At the r2SCAN+rVV10//rev-vdW-DF2 level, the reaction SiH4* → SiH3* + H* on Si-terminated C54-TiSi2(111) precovered with 3.7 N(CH3)2 per nm² (1.36 nm² cell) (remark: not checked against measurements; an adsorbed state may be short-lived; it may split as it lands) shows a ΔE_rxn (species adsorbed separately) of -0.39 eV.
According to r2SCAN+rVV10//rev-vdW-DF2, CH3O* → CH3* + O* on Mo(111) (remark: not checked against measurements) has a ΔE_rxn (species adsorbed separately) of -1.13 eV.
According to optB88-vdW//rev-vdW-DF2, the reaction CH2CHC(O)CHCHC* → CH2CHC(O)CHCC* + H* on Rh(211) (remark: not checked against measurements) has a ΔE_rxn (species adsorbed separately) of 0.26 eV.
At the r2SCAN+rVV10 level, the reaction C4H9S* → C4H9* + S* at a full inhibitor layer of butanethiol (bound by BuSH → C4H9S* + ½ H2; 6.1 per nm²) on bare Cu(111) slab (lateral cell area: 1.48 nm²) (remark: this method missed its lab check on layers' densities and losses; the products may lie far above their lowest places) shows an energy change of reaction, with the products still adsorbed of 1.39 eV.
At the ωB97M-V//r2SCAN+rVV10 level, the reaction O-H* + Ru(C6H6)(chd) → O-Ru(C6H6)(chd·H)* (Ru(C6H6)(chd) = (benzene)(1,3-cyclohexadiene)ruthenium) at a full inhibitor layer of acetic acid (bound by AcOH + OH* → C2H3O2* + H2O; 0.7 per nm²) on methyl-functionalized amorphous SiO2 (model of SiOCH) with 2.8 Si-CH3/nm² and 1.4 OH/nm² (lateral cell area: 1.45 nm²) (remark: not checked against measurements; one patch of a glass that a learned potential made; the slab may have a lower form) shows a reaction energy from the separated reactants to the adsorbed products of 0.60 eV.
According to optB88-vdW//rev-vdW-DF2, the reaction CCCHCC* → CHCC* + C2* on Al-terminated θ-CuAl2(001) (remark: not checked against measurements; the surface itself rearranges) has a ΔE_rxn (species adsorbed separately) of -0.15 eV.
According to optB88-vdW//rev-vdW-DF2, CH3N(CH2)CHCN(CH3)CH3* → CH3N(CH)CHCN(CH3)CH3* + H* on Co(0001) (remark: not checked against measurements) has a ΔE_rxn (species adsorbed separately) of -0.04 eV.
According to rev-vdW-DF2, the reaction cyclo[C(CH2)CCCCHCH]* → cyclo[C(CH)CCCCHCH]* + H* on Ru(10-15) (remark: not checked against measurements) has a ΔE_rxn (species adsorbed separately) of 0.08 eV.
According to optB88-vdW//r2SCAN+rVV10, the reaction O-[C6H11]* + MoCl5 → O-MoCl4* + [C6H11]Cl at a full inhibitor layer of 3-hexyne (bound by hexyne + H* → C6H11*; 2.7 per nm²), less one molecule per cell, on amorphous TiO2 with 4.1 OH/nm² (lateral cell area: 1.46 nm²) (remark: not checked against measurements; one patch of a glass that a learned potential made; the separated products may be too high) has an E(separated products) − E(separated reactants) of -0.39 eV.
According to rev-vdW-DF2, the TiCl3* → TiCl2* + Cl* step on the Al-terminated γ-TiAl(110) slab (remark: this method puts whole depositions too far uphill) has a ΔE_rxn (species adsorbed separately) of 0.34 eV.
At the rev-vdW-DF2//r2SCAN+rVV10 level, the reaction MoO2Br2 → MoO2Br* + Br* at a full inhibitor layer of butanethiol (bound by BuSH → C4H9S* + ½ H2; 5.6 per nm²), less one molecule per cell, on pristine (100) surface of TiN (lateral cell area: 1.78 nm²) (remark: not checked against measurements; other bonds change too; the inhibitors move aside, over an unknown barrier; the reference layer relaxed to a lower form) shows a reaction energy from the separated reactants to the adsorbed products of -1.85 eV.
At the rev-vdW-DF2 level, the dissociation of adsorbed Nb(CH3)2Cl into adsorbed Nb(CH3)Cl and CH3 on the Si-terminated NbSi2(10-12) surface (remark: this method puts whole depositions too far uphill; the surface itself rearranges) shows a ΔE_rxn (species adsorbed separately) of -0.71 eV.
According to r2SCAN on r2SCAN+rVV10 geometries, the reaction Si-N + HF → Si-F + H-N of one molecule with one Si-N bond in vitreous Si4O5N2 (averaged over 3 representative bonds) (remark: the same calculation in r2SCAN+rVV10 missed its lab check on reaction energies; a learned potential made the glass; at some sites the attacked bond doesn't fully break) has a reaction energy relative to the gas-phase molecule and the pristine glass (negative = exothermic) of 0.25 eV.
According to r2SCAN+rVV10//rev-vdW-DF2, OH* + * → H* + O* on Si-terminated Mo3Si(110), with * a surface site (remark: not checked against measurements) has a ΔE_rxn (species adsorbed separately) of 0.08 eV.
At the optB88-vdW//r2SCAN+rVV10 level, the reaction O-[C3H9Si]* + AlMe2(OiPr) → O-AlMe(OiPr)* + [C3H9Si]Me (AlMe2(OiPr) = isopropoxodimethylaluminium) at a full inhibitor layer of (dimethylamino)trimethylsilane (bound by SiMe3(NMe2) + H* → SiC3H9* + C2H7N; 2.7 per nm²), less one molecule per cell, on amorphous Al2O3 with 7.2 OH/nm² (lateral cell area: 1.11 nm²) (remark: not checked against measurements; one patch of a glass that a learned potential made; the slab has a lower form) shows a reaction energy from the separated reactants to the adsorbed products of -1.32 eV and an E(separated products) − E(separated reactants) of -0.66 eV.
At the optB88-vdW//rev-vdW-DF2 level, the reaction AlH(CH3)I* → Al(CH3)I* + H* on Al/Sc-terminated Al3Sc(111) (remark: this method puts whole depositions too far uphill) shows a ΔE_rxn (species adsorbed separately) of -0.33 eV.
According to rev-vdW-DF2, the reaction Si(CH3)(N(C(CH3)(NCH3))(CH3))* → Me-amd* + SiCH3* on Ni(111) (Me-amd: N,N'-dimethylacetamidinate) (remark: not checked against measurements) has a ΔE_rxn (species adsorbed separately) of -0.12 eV.
At the r2SCAN+rVV10//rev-vdW-DF2 level, cyclo[CCH2CH2CHCCH2CH2CH]* → cyclo[CCH2CH2CHCCHCH2CH]* + H* on Ir(111) (remark: not checked against measurements) shows a ΔE_rxn (species adsorbed separately) of -0.43 eV.
According to r2SCAN+rVV10//rev-vdW-DF2, *SiBrN(CH3)2 → *N(CH3)2 + *SiBr on the Si-terminated (112) facet of tetragonal-phase WSi2 (remark: not checked against measurements) has a ΔE_rxn (species adsorbed separately) of -0.01 eV.
According to rev-vdW-DF2//r2SCAN+rVV10, the reaction S (adatom) + Si (top layer) → S (top layer) + Si (adatom) (an adatom's exchange into the top layer) on clean Si(001)-2×1 at an in-plane strain of −1.5% (2.29 nm² slab cell) (remark: not checked against measurements; a bare dimer is flat rather than buckled in some state) has a reaction energy of 0.66 eV and a best-site reaction energy to the product, among the sites sampled of 0.40 eV.
At the rev-vdW-DF2 level, the reaction CH* → C* + H* on Ni/Si-terminated NiSi(010) (axes b < a < c) (remark: not checked against measurements) shows a ΔE_rxn (species adsorbed separately) of 0.46 eV.
According to r2SCAN+rVV10//rev-vdW-DF2, the formation of cyclo[CH(SiH2)CHCHCHCH]* and H* from cyclo[CH(SiH3)CHCHCHCH]* on the Si termination of IrSi(011) (lattice constants b < a < c) (remark: not checked against measurements) has a ΔE_rxn (species adsorbed separately) of -1.69 eV.
At the RPBE//rev-vdW-DF2 level, hydrogen loss from the Cp ligand on Al/Ni-terminated NiAl(110) (C₅H₅* → cyclo[CCHCHCHCH]* + H*) (remark: not checked against measurements) shows a ΔE_rxn (species adsorbed separately) of 0.35 eV.
At the HSE06-D3(BJ)//r2SCAN+rVV10 level, the reaction N-H* + hexyne → N-(hexyne·H)* (hexyne = 3-hexyne) on AlN(0001) with every outermost Al atom capped, 75% by NH2 and 25% by NH3 (lateral cell area: 1.00 nm²) (remark: not checked against measurements; the polar slab has an unscreened field) shows an energy of the adsorbed products relative to the separated reactants, with surface annealing of -0.44 eV.
According to RPBE//rev-vdW-DF2, CH2CHCCH* → CHCHCCH* + H* on Co/Si-terminated CoSi2(110) (remark: not checked against measurements) has a ΔE_rxn (species adsorbed separately) of 0.02 eV.
At the ωB97M-V//r2SCAN+rVV10 level, the reaction [C2H3O2]* + Ru(tmm)(CO)3 → [C2H3O2]Ru(tmm)(CO)2* + CO (Ru(tmm)(CO)3 = tricarbonyl(trimethylenemethane)ruthenium) at a full inhibitor layer of acetic acid (bound by AcOH + OH* → C2H3O2* + H2O; 4.5 per nm²), less one molecule per cell, on hydroxylated m-ZrO2(-111) with 4.5 bridging OH/nm² (lateral cell area: 1.33 nm²) (remark: not checked against measurements) shows a reaction energy from the separated reactants to the adsorbed products of -0.04 eV and an E(separated products) − E(separated reactants) of 0.54 eV.
At the optB88-vdW//rev-vdW-DF2 level, SiCl(CH3)2* → Si(CH3)2* + Cl* on W(110) (remark: not checked against measurements) shows a ΔE_rxn (species adsorbed separately) of -0.66 eV.
According to r2SCAN+rVV10//rev-vdW-DF2, the reaction Ta((CH3)3CN)(N(CH3)2)3* → Ta((CH3)3CN)(CH3NCH2)(N(CH3)2)2* + H* on Al-terminated Al3Ta(110) (remark: this method puts whole depositions too far uphill) has a ΔE_rxn (species adsorbed separately) of 0.10 eV.
According to optB88-vdW//r2SCAN+rVV10, the reaction N-H* + MoCl5 → N-MoCl4* + HCl at a full inhibitor layer of 2,2,6,6-tetramethyl-3,5-heptanedione (enol) (bound by Hthd + NH2* → C11H19O2* + NH3; 1.7 per nm²) on a-Si3N4 slab terminated by NH2 (4.3 nm⁻²) and NH (4.3 nm⁻²) (lateral cell area: 1.16 nm²) (remark: not checked against measurements; its edge-sharing tetrahedra may be unusually reactive; one patch of a glass that a learned potential made; the slab has a lower form) has an E(separated products) − E(separated reactants) of 0.96 eV.
At the optB88-vdW//rev-vdW-DF2 level, CH2C(CH)CH2* → CH2C(CH)CH* + H* on Ru/Si-terminated RuSi(110) with the CsCl structure (remark: not checked against measurements) shows a ΔE_rxn (species adsorbed separately) of 0.64 eV.
At the RPBE//rev-vdW-DF2 level, Al(CH2CHCH2)(C2H5)2(a) → Al(C2H5)2(a) + CH2CHCH2(a), CoAl(110), Al/Co termination (remark: this method puts whole depositions too far uphill; a bond is so stretched that an adsorbate may be little more than its pieces) shows a ΔE_rxn (species adsorbed separately) of -0.13 eV.
According to optB88-vdW//rev-vdW-DF2, the elementary step CHOH* + * → CH* + OH* on Pt(111) (remark: not checked against measurements) has a ΔE_rxn (species adsorbed separately) of 0.27 eV.